First-principles data

| Crystal | Space group | System | Theory | Volume [A^3/atom] |
|---|---|---|---|---|
| Sr4Bi3SbO14 | C2/m | - | r2SCAN | 14.9 |
| V2B | No. 140 | pressurized to 10 GPa | OFR2 | 10.0 |